First-principles data

Compound & Symmetry & Case & Functional & Remark & Result \\
\hline
tetragonal PbTiO3 & P4mm & As on Pb's site & r2SCAN with HSE06 band edges & this method missed its lab check on levels & zero-phonon line for hole capture in charge state 0 2.86 eV; relaxation energy E$_{rel}$ (hole capture, initial charge 0) 0.64 eV; average phonon energy for hole capture in charge state 0 74 meV; lower bound on the Huang–Rhys factor S for hole capture in charge state 0 8.7; classical activation barrier to radiationless hole capture at a centre of charge 0 1.94 eV; emission FWHM at 300 K for hole capture in charge state 0 0.54 eV \\
CCHC* → CHC* + C* on O-precovered Rh(111) (13.9 O/nm²) & - & slab cell with a surface area of 1.01 nm² & RPBE//rev-vdW-DF2 & an adsorbed atom has sunk below the surface; the saddle has no imaginary mode on a rigid slab; the surface itself rearranges; the layer rearranges into a higher form than its reference, and a lower one may exist; the barrier may be too low, as DFT didn't follow the whole path & reverse E$_a$ relative to isolated adsorbed products 1.90 eV \\
F⁻-mediated splitting of Si(GeH$_3$)F$_2$-GeH$_3$ (SiGe model cluster) at its Si–Ge bond under aqueous conditions & - & 3 additional explicit H₂O, etchant at 1 mol L⁻¹, associative reaction path & ωB97M-V/C-PCM//B3LYP-D4 & this method missed its lab check & G(reactant complex) − G(separated reactants) at 25 °C 29.6 kJ/mol; ΔG for forming the first intermediate, an adduct, from the separate reactants at 25 °C -16.3 kJ/mol; ΔG‡(TS2) with respect to the separated reactants for Si–Ge bond scission at 25 °C 24.3 kJ/mol; ΔG(IM2) relative to isolated reactants (bond cleaved, new group on central atom, T = 25 °C) 10.3 kJ/mol; relative Gibbs energy of IM3 at 25 °C (bond broken, new group bound to the center, separated reactants = 0) 2.7 kJ/mol; Gibbs free energy of the fourth transition state (2 H transfers) relative to the separated reactants at 25 °C 4.6 kJ/mol \\
(100) germanium with a 2×1 dimer reconstruction and every dimer atom singly Cl-terminated & - & etch step (*Ge)2(*GeCl)GeCl + HF(g) → (*Ge)2(*GeCl)GeF + HCl(g) (HF replacing Cl), A$_{cell}$ = 1.28 nm² & r2SCAN+rVV10 & - & vibrational zero-point correction to ΔE‡ with respect to the pre-reaction adsorption complex -0.06 eV; ZPE correction to the transition-state energy relative to the separated reactants 0.00 eV; zero-point contribution to the adsorption energy of the reactant 0.06 eV; ZPE(separated products) − ZPE(separated reactants) -0.04 eV \\
α-cristobalite SiO2(101) with 4.9 single silanols per nm² & - & N atom (in C4H14N3Zr; bonded to 2 H and Zr; accepting an H bond from O) of the adsorbed product of the step O-Zr(NMe2)3* + NH3 → O-Zr(NH2)(NMe2)2* + HNMe2 (earlier: Zr(NMe2)4 binds at O-H and loses NMe2 as HNMe2), coverage 0.61 per nm² & HSE06 ΔSCF on r2SCAN+rVV10 geometries & not checked against measurements; the product may have lower forms & N 1s BE shift from N with 3 bonded H neighbors in NH$_3$ vapor -2.16 eV \\
diamond cubic Si & - & nearest-neighbor Si$_{i}$–Sb$_{Si}$ pair, charge 0, spin 1/2, about Cs symmetry, nucleus: Si with 4 Si at 2.33 to 2.40 Å, 3.21 Å from the atom with the most spin, mean of 2 alike & HSE06 & the isotropic part lacks core polarization & ²⁹Si principal hyperfine coupling constant (smallest in magnitude) -21.7 MHz; middle principal silicon-29 HFC value by magnitude -23.0 MHz; largest-magnitude principal value of the ²⁹Si hyperfine tensor -25.7 MHz \\
aqueous [Zn(CH4N2O)(H2O)5]²⁺ & - & octahedral, singlet, ligand bound by 1 carbonyl O; ligand, in any protonation state: urea & B3LYP-D4/C-PCM with 12 explicit outer waters & - & mean bond length from Zn to the ligand's carbonyl O 2.143 Å; mean Zn–O(H2O) bond length 2.142 Å; number of solute–H···OH₂ hydrogen bonds to the outer waters 10; total number of HBs accepted from the outer solvating waters 5 \\
4H-SiC & P63mc & O on C's site next to interstitial O, 4H polytype, charge 0, C1 but nearly Cs symmetry, local vibrational mode: the highest of 3, an asymmetric Si-O-Si stretch & PBEsol at r2SCAN's lattice & - & ν$_{harm}$ 1100 cm^-1 \\
amorphous InGaZnO$_4$ cooled from the melt at 3 K/ps & - & pristine & r2SCAN ΔSCF & such values missed their lab check; a learned potential made the glass & change in the mean binding-energy difference O 1s less Ga 2p (relative to crystalline β-Ga2O3, mean over 7 quenched samples) -0.25 eV; change in the mean binding-energy difference O 1s less Ga 2p (relative to crystalline β-Ga2O3, lowest of 7 quenched samples) -0.30 eV; change in the mean binding-energy difference O 1s less Ga 2p (relative to crystalline β-Ga2O3, highest of 7 quenched samples) -0.17 eV; 1σ dispersion over 7 quenched configurations of the change in the site-averaged BE difference, O 1s minus Ga 2p 0.05 eV; change in the mean binding-energy difference O 1s less In 3d (relative to crystalline In2O3, mean over 7 quenched samples) 0.14 eV; change in the mean binding-energy difference O 1s less In 3d (relative to crystalline In2O3, lowest of 7 quenched samples) 0.00 eV \\
the reaction Al(acac)(CH3)* → Al(acac)* + CH3* on Mo(321) & - & acac: acetylacetonate & harmonic transition-state theory on r2SCAN+rVV10//rev-vdW-DF2 & the same calculation in rev-vdW-DF2 missed its lab check on barriers & log10 k$_{fwd}$ (s⁻¹) at 200 °C 10.8; log10 k$_{fwd}$ (s⁻¹) at 300 °C 11.1; log10 k$_{fwd}$ (s⁻¹) at 400 °C 11.4; log10(k$_{rev}$/s⁻¹) at 300 °C, per site at unit coverages 5.1 \\
SiH2Cl2 adsorbed on fluorinated β-Ga2O3(010), with 2.9 terminal F and 8.7 bridging F per nm² & - & coverage 0.73 per nm², intact & r2SCAN+rVV10 & the surface is metastable, as it has a lower form; at best metastable, as a reacted form is lower in r2SCAN+rVV10 & adsorbate charge state from Bader charge analysis (net charge, electron gain negative) 0.26 e; adsorbate-induced shift of the vacuum level -0.54 eV \\
c-In$_2$O$_3$ & - & Y$_{In}$, ground-state configuration in each charge state & r2SCAN & not checked against measurements & lowest principal value of the force dipole tensor at defect charge q = 0 (positive when it dilates the crystal) 3.4 eV; intermediate eigenvalue of the elastic dipole tensor in charge state 0 (positive for lattice expansion) 5.2 eV; highest principal component of the elastic dipole tensor, P$_{max}$ (charge state 0, positive for expansion of the host) 6.1 eV \\
the Si adatom on Si-terminated MnP-type NiSi(101) & - & top atoms shifted to the lowest form found in the cut's own cell & r2SCAN + transition-state theory with r2SCAN vibrations & this method missed its lab check on pure metals' adatoms; a lower path may exist; this form of the face wouldn't be stable in equilibrium & log10 of the surface-defect hopping diffusivity in cm²/s at 300 °C, transverse to [010] -8.9 \\
slab model of the monoclinic ZrO$_2$ (011) surface (P21/c, free-standing, 8 cation layers) & - & NH$_3$ uptake: 1 per 38 Å² per face & LDA on r2SCAN+rVV10 geometries & not checked against measurements & surface formation energy (mean of both faces, relative to the crystal and free NH3 at 0 K) 0.93 J m⁻²; E$_{rel}$ w.r.t. monoclinic P21/c bulk and NH$_3$(g) at 0 K 275.6 meV per cation; mean NH$_3$ uptake energy per molecule, relative to the adsorbate-free film (negative if downhill) -1.794 eV \\
wurtzite-structure AlN containing 8.33 at.% zinc and 8.33 at.% zirconium relative to total cations & - & single-domain (0001) epitaxial film, -3% biaxial strain, alloy modeled by one Al$_{40}$Zn$_4$Zr$_4$N$_{48}$ SQS & r2SCAN & the same calculation in r2SCAN+rVV10 missed its lab check & piezoelectric strain coefficient d$_{33}$,f of a clamped thin film, normal to the film plane 2.96 pm/V \\
cubic Al & Fm$\bar{3}$m & freestanding nanowire (growth direction [111], diameter 1.58 nm), periodic cell of 85 atoms, current parallel to the wire, at 300 K & PBEsol on rescaled r2SCAN geometries & not checked against measurements & ballistic conductance G$_b$ with E$_F$ shifted by -0.2 eV 21.9 G₀; ballistic conductance G$_b$ with E$_F$ shifted by -0.1 eV 22.2 G₀; ballistic conductance G$_b$ with E$_F$ shifted by +0.1 eV 19.2 G₀; ballistic conductance G$_b$ with E$_F$ shifted by +0.2 eV 19.9 G₀ \\
isolated system of one neutral helium atom and one neutral rubidium atom & - & lowest electronic state found, head-on collision, vs. center-of-mass energy & scalar-relativistic r2SCAN & not checked against measurements & distance of closest approach r$_0$ at E = 1000 eV 0.2453 Å; distance of closest approach r$_0$ at E = 3000 eV 0.1396 Å \\
aqueous hydrolysis of [B(OH)F$_2$-F]⁻ at its B–F bond with the help of HF & - & 3 additional explicit water molecules, 1 M etchant, dissociative pathway & ωB97M-V/C-PCM//B3LYP-D4 & this method missed its lab check; rough, as its top isn't a saddle & maximum Gibbs energy rise from the reactants or any minimum to a later transition state at 25 °C 82.5 kJ/mol; log10 of the Eyring rate constant per bond (s⁻¹) at 25 °C and 1 M etchant -1.7 \\
solid C3H9NOSi (SMILES CC(C)=NO[SiH3]) & - & 4 formula units per primitive cell of the P21/c molecular crystal & PBE0-D4//rev-vdW-DF2 & the same calculation in rev-vdW-DF2 missed its lab check on differences between like compounds; melting and decomposition are ignored & log10 VP (Pa, -75 °C) 1.0; log10 VP (Pa, -25 °C) 4.0; log10 VP (Pa, 25 °C) 5.9; subl. temp. (VP = 1 mmHg) 214 K \\
gaseous SO(OH)2 & - & name: sulfurous acid & B2GP-PLYP-D3(BJ)//ωB97X-D3(BJ) & - & VIE 11.23 eV; first adiabatic ionization energy 10.27 eV \\
Si$_{0.5}$Ge$_{0.5}$(100)-(2×1):H surface (one H per dimer atom) & - & reaction Si-H* + MoO2Cl2 → Si-MoO2Cl* + HCl (ligand exchange on a hydrogen-ended surface), in-plane supercell area 1.22 nm² & transition-state theory on rev-vdW-DF2//r2SCAN+rVV10 & not checked against measurements; one random arrangement of the alloy & log₁₀ of the rate of crossing the barrier from the gas, per free site, in s⁻¹, at p = 1 Torr and T = 100 °C -10.0; log₁₀ of the rate of crossing the barrier from the gas, per free site, in s⁻¹, at p = 1 Torr and T = 200 °C -7.6; log₁₀ of the rate of crossing the barrier from the gas, per free site, in s⁻¹, at p = 1 Torr and T = 300 °C -6.0; log₁₀ of the rate of crossing the barrier from the gas, per free site, in s⁻¹, at p = 1 Torr and T = 400 °C -4.9; log10 k (s⁻¹) for barrier crossing from the adsorbed state, 100 °C -2.5; log10 k (s⁻¹) for barrier crossing from the adsorbed state, 200 °C 0.7 \\
Hf(NMe2)4 adsorbed on hydroxylated monoclinic HfO2(-111), with 2.3 terminal OH and 2.3 bridging OH per nm² & - & coverage 0.76 per nm², reacted: split into HfC6H18N3 (on Hf and O) and C2H7N (with H from the surface, unbound), 1 Hf-N bond opened & ωB97M-V//r2SCAN+rVV10 & not checked against measurements; other products may be lower & reactive chemisorption energy, gas-phase reference (negative = exothermic) -4.28 eV \\
hexagonal Ti$_5$Si$_3$ & P6$_3$/mcm & Zn$_{Ti}$, most stable of the symmetry-inequivalent sites & optB86b-vdW on r2SCAN geometries & not checked against measurements & E$_{sol}$(Zn), μ_Zn = E$_{bulk}$(Zn), μ_Ti = E$_{bulk}$(Ti) 1.77 eV \\
gas-phase reaction InH2Ph → InH + C6H6 & - & - & CCSD(T)//PBE0-D3(BJ) & not checked against measurements & enthalpy of activation, ΔH‡, at T = 298 K for one step 224.3 kJ/mol \\
step c-[C(CH$_3$)CH$_2$CH$_2$CH$_2$CH](ad) → c-[C(CH$_3$)CH$_2$CH$_2$CHCH](ad) + H(ad) on the Si-terminated (011) facet of PtSi (b < a < c) & - & - & rev-vdW-DF2 & the saddle is mainly another motion than the bond's breaking & length of the breaking C-H bond in the transition state 1.12 Å; magnitude of the imaginary frequency at the transition state in the rigid-slab approximation 50 cm^-1; net Bader charge of the adsorbate at the transition state -0.01 e; ZPE correction to E$_a$,fwd -0.06 eV \\
a Si dangling bond (backed by three Si) near the interface of HfO2/SiO2 on Si(001) & - & 0.4 Å into the Si from interface 1, the upper (001) face of Si against SiO2, total charge +1, reaction: Si-H + H on an anion → bare Si + H2 & HSE06 & one path at one site in one model; the reactants have a lower arrangement; this method missed its lab check & energy of the reaction's starting structure, taking an isolated uncharged dangling bond plus free H$_2$ plus a hole at the silicon valence-band top as zero -0.41 eV \\
a single Pt adatom on two layers of pseudomorphic Ru on Pt(111) & - & - & r2SCAN+rVV10 & the added element's arrangement is assumed & shortest adatom–Ru bond length at the global-minimum site 2.51 Å; adsorption height at the most stable site, measured from the clean surface's topmost atom 1.78 Å; Bader charge at the most stable site -0.46 e; adatom local spin magnetic moment, magnitude, by Hirshfeld analysis at the energetically most favourable site 0.00 μ_B; energy of the hcp hollow relative to the fcc hollow -0.470 eV \\
rutile TiO2 & P42/mnm & Zn on Ti's site, with the pure elements as reservoirs & r2SCAN with HSE06 band edges & not checked against measurements & formation energy (E$_F$ = E$_g$/2) 6.35 eV; defect charge state q (E$_F$ at midgap) -2 e \\
aqueous conversion of [Hf(OH)(H2O)7]³⁺ (dodecahedral, singlet) to [Hf(OH)(H2O)6]³⁺ (pentagonal bipyramidal, singlet) & - & balancing H2O in the liquid state & ωB97M-V/SMD//B3LYP-D4 with no outer waters & not checked against measurements & ΔG° at 25 °C 5.6 kJ/mol \\
gas-phase reaction W(OMe)6 → WH(OMe)5 + HCHO & - & - & transition-state theory on CCSD(T)//PBE0-D3(BJ) & not checked against measurements & log10 k∞ (s⁻¹) at 200 °C -13.4; log10 k∞ (s⁻¹) at 300 °C -8.7; log10 k∞ (s⁻¹) at 400 °C -5.4 \\
reaction Al(acac)(CH3)* → Al(acac)* + CH3* on Al/Ir-terminated IrAl(110) & - & acac: acetylacetonate & optB88-vdW//rev-vdW-DF2 & this method puts whole depositions too far uphill & ΔE$_{rxn}$ (species adsorbed separately) 0.24 eV \\
monolayer MoS2, after adsorbing 11.5 H per nm² & - & 1.40 nm² cell & r2SCAN+rVV10 & a rebuilt layer, which a real surface needn't reach & pre-modification mean Bader charge of surface Mo that becomes bonded to 2 added H 1.33 e; mean Bader charge of surface Mo bonded to 2 added H, after modification 1.34 e; average initial length of the Mo–S back bonds left unbroken by the modification, for surface Mo atoms that bond to 2 added H 2.403 Å; post-modification average Mo–S back-bond distance (unbroken bonds) at surface Mo sites with 2 added H 2.394 Å \\